compound	space group	system	observed	functional	remark	result
ScIn<sub>3</sub>	Pm-3m, no. 221	cell parameters taken from LaIn<sub>3</sub>	-	DFT (LDA)	doubtful	electronic density of states near the Fermi level (within about 0.2 eV) 0.527 states/eV per atom
MoW2	Immm	-	-	BLYP	-	electronic density of states near the Fermi level (within about 0.2 eV) 0.801 states/eV per atom; average electron speed at the Fermi level 6.585 10⁵ m/s
α-Zr	P63/mmc	+2% biaxial strain in the (0001) plane	-	DFT-r2SCAN	-	electronic density of states near the Fermi level (within about 0.2 eV) 0.826 states/eV per atom; average electron speed at the Fermi level 3.527 10⁵ m/s; Drude plasma energy ħω_p averaged over directions 4.068 eV; intraband plasma energy for polarisation parallel to the basal plane 4.021 eV; ħω_p,c 4.159 eV; ⟨ρλ⟩ (orientational average) 14.68 10⁻¹⁶ Ω m²
Ge	-	-	shear modulus 53.82 GPa (cubic, 298 K), Young's modulus 138 GPa, Poisson's ratio 0.26 (296 K), microindentation hardness 7.8 GPa	DFT-PBEsol	-	electronic density of states near the Fermi level (within about 0.2 eV) 0.018 states/eV per atom; arithmetic mean of the Voigt and Reuss shear moduli 48.07 GPa; Hill-averaged Young's modulus 116.6 GPa; energy relative to the lonsdaleite phase -16.87 meV atom⁻¹; Poisson's ratio ν<sub>H</sub> in the Hill approximation 0.213; Vickers hardness H<sub>V</sub> from an empirical formula 7.259 GPa